Calculated properties

Formula & System & Method & Remark & Result \\
\hline
4H-SiC(0001), with one H on each top Si atom, after replacing 1.0 H per nm² by Br & 0.98 nm² cell & r2SCAN+rVV10 & on the hexagonally stacked one of this polytype's two terraces & average Bader charge on added Br atoms coordinated to 1 Si -0.71 e; average Br–Si bond length of added Br bonded to 1 Si 2.246 angstrom \\
GaN(0001), with NH2 on three in four of the top Ga atoms and NH3 on the rest, after adsorbing 1.9 HCl per nm² & 1.05 nm² cell & r2SCAN+rVV10 & a rebuilt layer, which a real surface needn't reach; the polar slab has an unscreened field & mean Bader charge (added Cl held by hydrogen bonds alone) -0.77 e \\